Calculated properties

compound  symmetry  method  remark  E_form [eV/atom]
hexagonal intermetallic Sc3RhCu2Al3  P-62m, No. 189  BLYP  doubtful: it includes the strain energy of another functional's geometry  -0.64
orthorhombic IrPTe  Pmn21, No. 31  r2SCAN+rVV10  doubtful: it includes the strain energy of another functional's geometry  -0.55
tetragonal ordered CdSe0.5Te0.5  P4/nmm, No. 129  HSE06  doubtful: it includes the strain energy of another functional's geometry  -0.46
PtCo2Ru2Al5  C2/m  BEEF-vdW  -  -0.45
tetragonal intermetallic Ta3Cr  P4/mmm, No. 123  PET-OMat-S (machine-learned potential)  -  0.01
FeCuO  P4/nmm  LDA  not the ground state  -0.64
monoclinic ordered Mo0.875W0.125N  C2/m, No. 12  r2SCAN+D3(BJ)-ATM  doubtful: it includes the strain energy of another functional's geometry  -0.51
BaMg2AgSi  I4mm  PET-OMat-S (machine-learned potential)  -  -0.28
orthorhombic AuAsTe  Pca21, No. 29  optB88-vdW  doubtful: it includes the strain energy of another functional's geometry  0.05
tetragonal intermetallic RhIn6  P4/mmm, No. 123  HSE06  -  -0.17
monoclinic sodium cadmium indium sulfide NaCd2InS4  Cm, No. 8  vdW-DF-cx  -  -0.81
monoclinic intermetallic Y2Cu3Ga2  C2/m, No. 12  WC  doubtful: it includes the strain energy of another functional's geometry  -0.45
tetragonal intermetallic La2CuZn4Al3  P-4m2, No. 115  r2SCAN+rVV10  -  -0.40
orthorhombic intermetallic Ti2Sn  Cmcm, No. 63  r2SCAN  -  -0.35
orthorhombic ordered Sr0.5Ca0.5PdP  Pmm2, No. 25  HSE06  doubtful: the cell's symmetry or starting geometry may have kept it from a lower structure  -1.11
In4GaAs5  I-4m2  r2SCAN  -  -0.39